First-principles data

At the DFT (PBEsol) level, the (110) surface of MoN (I4/mmm) (8.0 Å film) shows an electronic DOS in a window of about ±0.2 eV centered on the Fermi energy of 0.512 states/eV per atom.
According to DFT (PBE), C2CrNb (#187) has an a-axis lattice constant of 2.903 Å, a unit-cell parameter c of 5.476 Å, a ρ_calc of 7.021 g cm⁻³, an average nearest-neighbor distance of 2.119 Å and a min. internuclear distance of 2.072 Å.
At the DFT (PBEsol) level, AlInPSb(11-20) (#160) (slab thickness = 4.2 Å) shows a computed energy gap of 1.64 eV.
According to DFT-LDA, substitutional I on the Se site (ISe) (next to 3 Sc) in Pb2Sc2Se5 (#164) (1 out of 20) (remark: doubtful: it includes the strain energy of another functional's geometry) has a substitution energy of -0.39 eV.
According to DFT (PBE), substitutional Cl on the O site (ClO) (2-fold site) in Al2H3O9P3 (#176) (1 out of 18) has a net spin magnetic moment per cell of 1 μ_B and a maximum spin magnetic moment on a single atom of 0.134 μ_B.
At the DFT (PBE) level, Mg3O8Sn2Zn (#6) shows a formation energy from the elements of -2.02 eV/atom.
According to rev-vdW-DF2, HfS2Se2Ti (#6) (remark: doubtful) has an electronic DOS in a window of about ±0.2 eV centered on the Fermi energy of 0.128 states/eV per atom.
At the DFT (PBEsol) level, AgPt (#123) shows an a-axis lattice constant of 2.781 Å, a unit-cell parameter c of 12.19 Å, a ρ_calc of 16.00 g cm⁻³, an average nearest-neighbor distance of 2.772 Å and a mean Ag–neighbor distance (12 nearest neighbors) of 2.838 Å.